Computed values

TbZn2Ga2 (I4/mmm), (110) surface by r²SCAN -> surface energy 1.36 J/m2
MoB4 (Immm) by r2SCAN+rVV10 -> density 5.46 g/cm³, energy above competing phases 96 meV/atom, cohesive energy 6.42 eV/atom, states at Fermi level 0.07 per eV per atom; vs lab value: MoB4 (hexagonal): density 6.18 g/cm³ (theoretical density)
tetragonal AlCsTe2 (I4/mcm, No. 140) by r2SCAN+rVV10 -> net magnetic moment 0.00 μB/atom
orthorhombic cadmium stannate by r2SCAN+rVV10 -> electrons' distance to the next band at their edge 3.22 eV, holes' least distance to the next band, among the states near their edge 0.00 eV, hole mass in the lightest direction 1.65 mₑ, hole mass in the heaviest direction 46.93 mₑ, distance from the holes' edge to the other spin's 0.00 eV, holes' distance to the next band at their edge 0.01 eV